Simulation summary

W in Im-3m, free-standing 1.04 nm diameter [110] nanowire, 24 atoms per repeat, 300 K, current along the wire, by projection on atomic spheres by r2SCAN (remark: magnetic here, unlike the bulk, perhaps spuriously) -> ballistic conductance fraction at undercoordinated sites 85.0 %
(101) face of alpha-cristobalite SiO2 carrying 4.9 hydroxyls per square nanometre as single silanols, C atom (in C4H10AlO4; bonded to 3 H and C; one of 2 alike) of the adsorbed product of the step O-AlMe(OiPr)* + O3 → O-Al(OiPr)(CH2-OOOH)* (earlier: AlMe2(OiPr) monomer binds at O-H and loses Me as CH4), coverage = 0.61/nm2 by r2SCAN+rVV10 (remark: the product may have lower forms) -> interatomic distance between bonded C and H atoms 1.09 angstrom, bond length d(C-C) 1.52 angstrom, height z (z = 0 at the top heavy atom of the adsorbate-free surface) 1.5 angstrom
the gas-phase ion-pair formation e⁻ + As(tBu)Cl2 → AsCl2⁻ + tBu⁺ + e⁻ by r2SCAN-D4//ωB97X-D3(BJ) (remark: not checked against measurements; a ground state's spin is unsure) -> thermochemical threshold at 0 K 7.35 eV
the fourth intermediate in the aqueous cleavage of the Ge-O bond of Ge(OH)F2-OGe(OH)3 (a cluster model of GeO2) by HF, 3 further explicit waters, etchant at 1 mol/L, associative path; at this point: adduct by B3LYP-D4/C-PCM -> Ge–O distance to the leaving group 2.141 angstrom
bare Co(0001), reaction HfCp(NMe2)3 → Hf(NMe2)3* + C5H5* (HfCp(NMe2)3 = (cyclopentadienyl)tris(dimethylamido)hafnium), 0.84 nm² cell by r2SCAN+rVV10 (remark: this method missed its lab check on barriers; crowded by its periodic images; from a constrained structure, not a true saddle) -> activation energy from the adsorbed state 1.07 eV
gaseous SiBr2, name: dibromosilylene by r2SCAN-D4//ωB97X-D3(BJ) -> adiabatic ionization energy 8.99 eV
Sn/1T-HfSe2 monolayer with one upper-face Se monovacancy (one Sn atom, no substrate), adsorption from the upper side, 47 sheet atoms per supercell by HSE06+rVV10 on r2SCAN+rVV10 geometries (remark: the spin state depends on the k-mesh) -> HOMO level, with the atom-side vacuum level as zero -4.97 eV, E_LUMO − E_vac (atom side) -4.71 eV
C interstitial near SiO2 on polar-face 4H-SiC, 2.1 Å into the amorphous SiO2 from interface 1, the Si face, (0001), of 4H-SiC against SiO2, bonded to 1 O at charge +2, bonded to 1 H + 1 O + 1 Si at charge -1, Fermi level at the VBM of 4H-SiC, against graphite by HISS (remark: one site in one model; probably a metastable form; the defect moves or rebonds away from this site; not checked against measurements) -> formation energy, charge state +1 2.13 eV
wurtzite Al0.75Sc0.25N doped with Mg on 12.5% of cation sites and charge-compensated by vacancies on 4.17% of the N sites, fully relaxed, single Al30Sc12Mg6N46 SQS by r2SCAN -> longitudinal wave velocity along the c axis at constant electric displacement 8.62 km/s
gaseous HfS, name: hafnium monosulfide by ωB97X-D3(BJ) -> E_ZPE 0.035 eV, harm. freq. 560 cm^-1
clean molybdenum (110) surface, MoOCl4 adsorbed on a full inhibitor layer of 3-hexyne (bound by hexyne → C6H9* + ½ H2; 3.3 per nm²), less one molecule per cell,, cell footprint 1.54 nm² by r2SCAN+rVV10 -> shortest adsorbate–surface Cl–Mo distance (Cl of the adsorbate, Mo of the surface) 2.44 angstrom, shortest adsorbate–surface O–Mo distance (O of the adsorbate, Mo of the surface) 2.05 angstrom, min. d(Mo···Mo) between adsorbate and surface 2.65 angstrom, h(Mo) of the precursor above the uppermost heavy atom of the unperturbed layer -1.4 angstrom, net Bader charge on the adsorbed molecule -1.83 e
4H-carborundum, Fe_Si, 4H polytype, charge +1, spin 3/2, on the hexagonal site of Si, about C3v symmetry, nucleus: C with 3 Si at 1.87 to 1.88 Å and 1 Fe at 1.94 Å, 1.94 Å from the atom with the most spin by r2SCAN on HSE06 geometries (remark: the ground state is unsure) -> Voronoi spin population of the atom 0.179 electrons